Simulation summary

Task: estimate the r2SCAN+rVV10//rev-vdW-DF2 result for the decomposition of surface-bound HCOOH to surface-bound COOH and H on Mo(321) with 3.0 coadsorbed (CH3)3CN per nm² (supercell area of 1.67 nm²) (remark: the same calculation in rev-vdW-DF2 missed its lab check on clean surfaces' barriers; the layer has a lower arrangement that the search missed; counts from the reactant's rearranged layer; the search may have missed a lower arrangement of the layer; any barrier to entering the layer is left out).
Answer: energy of the transition state relative to the gas-phase reactant -1.59 eV

Task: estimate the RPBE//rev-vdW-DF2 result for the decomposition of surface-bound RuO4 to surface-bound RuO3 and O on Ru(0001) with 5.9 coadsorbed CH3 per nm² (supercell area of 1.02 nm²) (remark: any barrier to entering the layer is left out; the top lies below the separated reactants or products).
Answer: energy of the transition state relative to the gas-phase reactant -1.56 eV

Task: estimate the rev-vdW-DF2 result for the decomposition of surface-bound HCOOH to surface-bound COOH and H on Ir(111) with 2.9 coadsorbed CH2CHCH2 per nm² (supercell area of 1.03 nm²) (remark: this method missed its lab check on clean surfaces' barriers; any barrier to entering the layer is left out).
Answer: energy of the transition state relative to the gas-phase reactant 0.02 eV